DFT results

Crystal; Space group; Theory; Energy of formation [eV per atom]; expt.
CsAl₃S₅; P2₁; PBE; -1.18; -
Ti₃PbH; Pm3̄m; PBEsol; -0.28; -
rutile magnesium fluoride; -; r2SCAN; -3.83; formation enthalpy -1120 kJ/mol (298 K)
AgTaCl₇; P1̄; r2SCAN+rVV10; -1.26; -
TiBe₂Ga; Fm3̄m; r2SCAN; 0.02; -
tellurium dioxide; Ama2; r2SCAN+rVV10; -1.08; TeO2 (P41212): formation enthalpy -77.75 kcal/mol, or -1.124 eV/atom (298 K)
Mn₂ScO₅(OH); Cm; r2SCAN+rVV10; -2.40; -
Sr7Hg3S10; Pm; r2SCAN; -1.74; -
CuFeCl₄; I4̄; r2SCAN; -0.98; -
NaLi(N₃)₂; C2/m; r2SCAN; -0.14; -
Gd₃Zr₂B₁₀; P6/mmm; PBE; -0.70; -
MnP2O6; C2/c; r2SCAN+U; -2.43; -